crystal  symmetry  system  theory  result
Pt-Sn compound PtSn  -  slab model of the (10-10) surface, ~7 Å thick, outermost Sn replaced by Pb  DFT (LDA)  D(E) averaged from about 0.2 eV below to about 0.2 eV above E_F 0.458 states/eV per atom
NiPtGeSi  P2₁/m  -  DFT (r2SCAN)  atomic volume 14.3 A^3/atom